Formula, Case, Functional, Remark, q for E_VBM ≤ E_F ≤ E_CBM in a-InGaZnO₄ [e]
interstitial F near the interface of amorphous SiO2 on amorphous InGaZnO4, "1.7 Å into the amorphous InGaZnO4 from interface 2, bonded to 1 Ga + 1 Zn at charge +1, bonded to 1 In + 1 Zn at charge -1", r²SCAN, one site in one model; shallow levels aren't counted; its depth differs with its charge, -1